Task: estimate the scalar-relativistic CCSD(T) result for an isolated pair of neutral Fe and Ga atoms (lowest electronic state found, head-on collision, by centre-of-mass energy) (remark: not checked against measurements; less sure, as one determinant describes the pair poorly).
Answer: distance of closest approach (at 3 eV) 1.727 Å